strontiofluorite (strontium fluoride) by r2SCAN -> F rms displacement ⟨u²⟩^(1/2) per Cartesian component at 0 K 6.3 pm, F rms displacement ⟨u²⟩^(1/2) per Cartesian component at 300 K 10.0 pm, Sr rms displacement ⟨u²⟩^(1/2) per Cartesian component at 0 K 3.9 pm, Sr rms displacement ⟨u²⟩^(1/2) per Cartesian component at 300 K 8.2 pm
wurtzite zinc oxide by r2SCAN -> O rms displacement ⟨u²⟩^(1/2) per Cartesian component at 0 K 5.4 pm, O rms displacement ⟨u²⟩^(1/2) per Cartesian component at 300 K 8.7 pm, Zn rms displacement ⟨u²⟩^(1/2) per Cartesian component at 0 K 4.3 pm, Zn rms displacement ⟨u²⟩^(1/2) per Cartesian component at 300 K 9.0 pm
paratellurite (tellurium dioxide) by r2SCAN -> O rms displacement ⟨u²⟩^(1/2) per Cartesian component at 0 K 6.4 pm, O rms displacement ⟨u²⟩^(1/2) per Cartesian component at 300 K 11.6 pm, Te rms displacement ⟨u²⟩^(1/2) per Cartesian component at 0 K 3.5 pm, Te rms displacement ⟨u²⟩^(1/2) per Cartesian component at 300 K 8.7 pm
sinoite (disilicon dinitride oxide) by r2SCAN -> N rms displacement ⟨u²⟩^(1/2) per Cartesian component at 0 K 4.9 pm, N rms displacement ⟨u²⟩^(1/2) per Cartesian component at 300 K 6.5 pm, O rms displacement ⟨u²⟩^(1/2) per Cartesian component at 0 K 5.6 pm, O rms displacement ⟨u²⟩^(1/2) per Cartesian component at 300 K 8.0 pm, Si rms displacement ⟨u²⟩^(1/2) per Cartesian component at 0 K 3.8 pm, Si rms displacement ⟨u²⟩^(1/2) per Cartesian component at 300 K 5.4 pm
La3CuSnSe7 in P63 by r2SCAN -> Cu rms displacement ⟨u²⟩^(1/2) per Cartesian component at 0 K 5.2 pm, Cu rms displacement ⟨u²⟩^(1/2) per Cartesian component at 300 K 12.4 pm, Se rms displacement ⟨u²⟩^(1/2) per Cartesian component at 0 K 4.3 pm, Se rms displacement ⟨u²⟩^(1/2) per Cartesian component at 300 K 9.8 pm, Sn rms displacement ⟨u²⟩^(1/2) per Cartesian component at 0 K 3.8 pm, Sn rms displacement ⟨u²⟩^(1/2) per Cartesian component at 300 K 9.8 pm
Ga7AlP8 in F-43m by r2SCAN -> Al rms displacement ⟨u²⟩^(1/2) per Cartesian component at 0 K 5.0 pm, Al rms displacement ⟨u²⟩^(1/2) per Cartesian component at 300 K 8.1 pm, P rms displacement ⟨u²⟩^(1/2) per Cartesian component at 0 K 4.6 pm, P rms displacement ⟨u²⟩^(1/2) per Cartesian component at 300 K 7.6 pm, Ga rms displacement ⟨u²⟩^(1/2) per Cartesian component at 0 K 4.2 pm, Ga rms displacement ⟨u²⟩^(1/2) per Cartesian component at 300 K 8.2 pm
Li2In2SiS6 in Cc by r2SCAN -> In rms displacement ⟨u²⟩^(1/2) per Cartesian component at 0 K 4.3 pm, In rms displacement ⟨u²⟩^(1/2) per Cartesian component at 300 K 11.7 pm
Ag2BeGeS4 in I-4 by r2SCAN -> Be rms displacement ⟨u²⟩^(1/2) per Cartesian component at 0 K 7.1 pm, Be rms displacement ⟨u²⟩^(1/2) per Cartesian component at 300 K 10.9 pm, S rms displacement ⟨u²⟩^(1/2) per Cartesian component at 0 K 5.2 pm, S rms displacement ⟨u²⟩^(1/2) per Cartesian component at 300 K 10.7 pm, Ge rms displacement ⟨u²⟩^(1/2) per Cartesian component at 0 K 4.1 pm, Ge rms displacement ⟨u²⟩^(1/2) per Cartesian component at 300 K 9.2 pm
Na2BeGeCl6 in R3 by r2SCAN -> Ge rms displacement ⟨u²⟩^(1/2) per Cartesian component at 0 K 5.3 pm, Ge rms displacement ⟨u²⟩^(1/2) per Cartesian component at 300 K 15.6 pm
BaZr(BO3)2 (barium zirconium borate) in R-3 by r2SCAN -> B rms displacement ⟨u²⟩^(1/2) per Cartesian component at 0 K 5.4 pm, B rms displacement ⟨u²⟩^(1/2) per Cartesian component at 300 K 8.8 pm, O rms displacement ⟨u²⟩^(1/2) per Cartesian component at 0 K 6.4 pm, O rms displacement ⟨u²⟩^(1/2) per Cartesian component at 300 K 12.1 pm, Zr rms displacement ⟨u²⟩^(1/2) per Cartesian component at 0 K 3.5 pm, Zr rms displacement ⟨u²⟩^(1/2) per Cartesian component at 300 K 7.9 pm
SrAl4O7 (strontium dialuminate) in C2/c by r2SCAN -> O rms displacement ⟨u²⟩^(1/2) per Cartesian component at 0 K 5.6 pm, O rms displacement ⟨u²⟩^(1/2) per Cartesian component at 300 K 8.6 pm, Al rms displacement ⟨u²⟩^(1/2) per Cartesian component at 0 K 4.3 pm, Al rms displacement ⟨u²⟩^(1/2) per Cartesian component at 300 K 6.9 pm, Sr rms displacement ⟨u²⟩^(1/2) per Cartesian component at 0 K 4.1 pm, Sr rms displacement ⟨u²⟩^(1/2) per Cartesian component at 300 K 8.4 pm
dolomite calcium magnesium carbonate by r2SCAN -> Ca rms displacement ⟨u²⟩^(1/2) per Cartesian component at 0 K 5.0 pm, Ca rms displacement ⟨u²⟩^(1/2) per Cartesian component at 300 K 8.9 pm
2-MnP4 in P-1 by r2SCAN -> P rms displacement ⟨u²⟩^(1/2) per Cartesian component at 0 K 4.2 pm, P rms displacement ⟨u²⟩^(1/2) per Cartesian component at 300 K 5.9 pm, Mn rms displacement ⟨u²⟩^(1/2) per Cartesian component at 0 K 3.4 pm, Mn rms displacement ⟨u²⟩^(1/2) per Cartesian component at 300 K 4.9 pm
CdAs2 (cadmium diarsenide) in I4122 by r2SCAN -> As rms displacement ⟨u²⟩^(1/2) per Cartesian component at 0 K 4.3 pm, As rms displacement ⟨u²⟩^(1/2) per Cartesian component at 300 K 10.3 pm, Cd rms displacement ⟨u²⟩^(1/2) per Cartesian component at 0 K 4.7 pm, Cd rms displacement ⟨u²⟩^(1/2) per Cartesian component at 300 K 13.8 pm
Cd4SeS3 in Pmn21 by r2SCAN -> S rms displacement ⟨u²⟩^(1/2) per Cartesian component at 0 K 5.3 pm, S rms displacement ⟨u²⟩^(1/2) per Cartesian component at 300 K 11.9 pm, Se rms displacement ⟨u²⟩^(1/2) per Cartesian component at 0 K 4.5 pm, Se rms displacement ⟨u²⟩^(1/2) per Cartesian component at 300 K 12.2 pm, Cd rms displacement ⟨u²⟩^(1/2) per Cartesian component at 0 K 4.7 pm, Cd rms displacement ⟨u²⟩^(1/2) per Cartesian component at 300 K 13.7 pm
half-Heusler TiRhSb by r2SCAN -> Ti rms displacement ⟨u²⟩^(1/2) per Cartesian component at 0 K 4.1 pm, Ti rms displacement ⟨u²⟩^(1/2) per Cartesian component at 300 K 6.7 pm, Rh rms displacement ⟨u²⟩^(1/2) per Cartesian component at 0 K 3.3 pm, Rh rms displacement ⟨u²⟩^(1/2) per Cartesian component at 300 K 6.6 pm, Sb rms displacement ⟨u²⟩^(1/2) per Cartesian component at 0 K 3.2 pm, Sb rms displacement ⟨u²⟩^(1/2) per Cartesian component at 300 K 6.5 pm